According to r2SCAN, Ca2Ir3PdSn4 (space group P-4m2) has an ωp of 3.66 eV, a vF,rms of 3.99 ×10⁵ m/s, a ρ·λ of 15.9 ×10⁻¹⁶ Ω m², a lowest plasma frequency ωp of 2.30 eV, a largest principal plasma frequency of 4.18 eV and an electrical resistivity times electron mean free path (ρ·λ) for transport along the best axis of 12.5 ×10⁻¹⁶ Ω m².
According to r2SCAN, MgPa4O10 (space group I4/m) has a nearest-neighbour bond length d(Pa–O) of 2.29 Å and a nearest-neighbour bond length d(Mg–O) of 2.34 Å.
At the r2SCAN level, Ca2Ag4Ga3Al (space group P-4m2) shows an average net Bader charge per Ca atom of 1.42 e, an average net Bader charge per Ag atom of -0.88 e, an average net Bader charge per Ga atom of -0.12 e and an average net Bader charge per Al atom of 1.06 e.
At the r2SCAN level, Y3UZr2N6 (space group C2/m) shows a net magnetization of 0.00 μB/atom.